Simulation summary

formula & system & theory & remark & ΔEr (each adsorbed species calculated separately) [eV] \\
\hline
hfac* + H2O* → Hhfac* + OH* on Ru(0001) & Hhfac: hexafluoroacetylacetone (enol), hfac: hexafluoroacetylacetonate & r2SCAN+rVV10//rev-vdW-DF2 & not checked against measurements & -0.07 \\
reaction Mo((CH3)3CN)2(N(CH3)2)2* + O* → Mo(CH3C(CH2)(CH3)N)((CH3)3CN)(N(CH3)2)2* + OH* on Mo(111) & - & rev-vdW-DF2 & this method puts whole depositions too far uphill & 0.35 \\